Simulation summary

When the V_Se^× defect (site 6 of 6) in CdMgSe2 [P3m1, #156] (periodic cell with 48 atoms) is calculated with r2SCAN, the average outward displacement of the defect's nearest neighbors is -0.214 Å and the maximum change in position of a host atom is 0.407 Å.
When the V_La^× defect in CoRuLaB2 [I-4m2, #119] (periodic cell with 25 atoms) is calculated with r2SCAN, the average outward displacement of the defect's nearest neighbors is 0.052 Å and the maximum change in position of a host atom is 0.243 Å.